Calculated properties

Formula, Case, Functional, Remark, "Integrated IR absorption intensity per cell, polarised along the surface normal [km/mol]"
"SiO2 (amorphous, surface OH: 4.1 nm⁻²)", "band of the Si-O stretch of OH bonded to Si (mixed with the symmetric Si-O stretch of OH bonded to Si; motion of the slab's own bonds; the 3rd highest in wavenumber of 3 such; one mode per cell) at the reacting site after the step O-H* + SiMe3Cl → O-SiMe3* + HCl, 1.5 nm² cell", r2SCAN+rVV10, "not checked against measurements; one small patch, and a learned potential made the glass; the product may have lower forms", 23
"InGaZnO4 (amorphous, surface OH: 6.9 nm⁻²)", "band of the Ga-O stretch of O bonded to two Ga and two Zn (one mode per cell) at the reacting site before the step O-H* + O-ZnEt* → (O)2Zn* + C2H6 (earlier: ZnEt2 binds at O-H and loses Et as C2H6), 1.2 nm² cell", DFT (PBEsol), "not checked against measurements; one small patch, and a learned potential made the glass; less sure, as it couples to atoms that were held", 6.2
clean Si(001)-2×1, "band of the bend of GeH bonded to three Si (2 modes per cell) at the reacting site after the step PH3(g) → PH2* + H* (at the two atoms of one dimer (bare Si and bare Ge)), 2.4 nm² cell", rev-vdW-DF2, not checked against measurements; the product may have lower forms, 0.1